Simulation summary

tetragonal Ti7Mn8AlH2 in P4/mmm | r2SCAN meta-GGA | shear modulus G: 52 GPa | tensile modulus: 122 GPa
monoclinic AuTaO4 in P21/m | r2SCAN meta-GGA | net spin moment: 0.00 μB per atom